First-principles data

Within an independent-particle absorption spectrum (r2SCAN+D4, shifted to HSE06's gap), WSb₂O₆ in Fmm2 (gap: HSE06, wavelength: 589, thickness: 500) is found to have an Abbe number of 21.6.
Within an independent-particle absorption spectrum (r2SCAN+rVV10, shifted to HSE06's gap), ZnLi₂SiS₄ in I4̄ (gap: HSE06, wavelength: 1030, thickness: 500) is found to have an Abbe number of 25.0.
Within an independent-particle absorption spectrum (r2SCAN, shifted to HSE06's gap), MgSiF₆ in R3̄ (gap: HSE06, wavelength: 157, thickness: 500) is found to have an Abbe number of 156.2.
Within an independent-particle absorption spectrum (r2SCAN, shifted to HSE06's gap), LuTl₂NaF₆ in C2/m (gap: HSE06, wavelength: 589, thickness: 500) is found to have an Abbe number of 37.1.
Within an independent-particle absorption spectrum (r2SCAN+U, shifted to HSE06's gap), Ni₂P₂O₇ in P3̄1m (gap: HSE06, wavelength: 589, thickness: 500) is found to have an Abbe number of 55.4.
Within an independent-particle absorption spectrum (r2SCAN, shifted to HSE06's gap), IrLiRb₂F₆ in Fm3̄m (gap: HSE06, wavelength: 589, thickness: 500) is found to have an Abbe number of 76.6.